{"formula": "low-density amorphous InGaZnO₄ (4.75 g/cm³)", "case": "O atom (bonded to 2 Ga and 1 Zn at 1.87 to 1.91 Å), defect-free, quenched sample 5", "xc": "r2SCAN with semicore states", "remark": "such values missed their lab check; a learned potential made the glass", "quadrupole coupling C_Q of ¹⁷O [MHz]": 5.89}